DFT results

compound; space group; theory; calculated absorption edge offset above Eg [eV]; direct absorption onset at α = 10 μm⁻¹ [eV]; direct-transition absorption coefficient α(589 nm) [per μm]; ideal solar cell efficiency η (thickness L = 0.5 μm, direct absorption) [%]
Rb2Ag2SnTe4; Fmm2; r2SCAN+rVV10 shifted to the HSE06 gap; 0.56; 2.04; 14; 19.5
KOs(PO4)2; R-3; r2SCAN shifted to the HSE06 gap; 0.06; 2.95; 0.00; 13.2
BaCr2H6; Cmmm; r2SCAN shifted to the HSE06 gap; 0.65; 1.65; 24; 15.2
VNb4MgO12; P1, #1; r2SCAN+U shifted to the HSE06 gap; 0.05; 1.69; 9.8; 31.2
LuLiTeS; P3m1, #156; r2SCAN+rVV10 shifted to the HSE06 gap; 1.13; 3.61; 0.00; 0.6
Nb3SeI3Br3Cl; P3m1, #156; r2SCAN+rVV10 shifted to the HSE06 gap; 0.00; 1.71; 14; 32.1
AlScSr2Se5; Cmc21, #36; r2SCAN+rVV10 shifted to the HSE06 gap; 0.51; 3.53; 0.00; 5.3
ULaK2Te4; P2/m, #10; r2SCAN+rVV10 shifted to the HSE06 gap; 0.04; 3.43; 3.5; 30.3
ZrTh2Ca3P6; C2/m, #12; r2SCAN shifted to the HSE06 gap; 0.63; 1.33; 36; 7.7
RhF5; C2/c, #15; r2SCAN+rVV10 shifted to the HSE06 gap; 0.01; 1.77; 0.18; 22.1
Sr2RaTe3; P-3m1, #164; r2SCAN+rVV10 shifted to the HSE06 gap; 0.61; 3.17; 0.00; 3.4
PuCe4S10; I4/m, #87; r2SCAN shifted to the HSE06 gap; 0.19; 1.96; 24; 24.8
U2FeSe5; C2/c, #15; r2SCAN shifted to the HSE06 gap; 0.10; 1.41; 22; 30.0
CeCs2S3; Cmcm, #63; r2SCAN+rVV10 shifted to the HSE06 gap; 0.03; 2.52; 0.00; 15.9
LaFeO4; I41/amd; r2SCAN+U shifted to the HSE06 gap; 0.33; 2.11; 9.7; 17.6
Ca9Ga10Nb2Si6O42; P1; r2SCAN shifted to the HSE06 gap; 0.02; 5.65; 0.00; 17.0